Computed values

compound, symmetry, theory, result
orthorhombic Mn3Fe5, "Pmm2, #25", PBEsol+DMFT, largest lasting moment of a d shell in the paramagnet 0.337 μB; largest instantaneous moment of a d shell 2.055 μB; mass enhancement of the quasiparticles 1.505
monoclinic MnFeCo3NiPd2, "C2/m, #12", PBEsol+DMFT, largest lasting moment of a d shell in the paramagnet 3.474 μB; largest instantaneous moment of a d shell 3.639 μB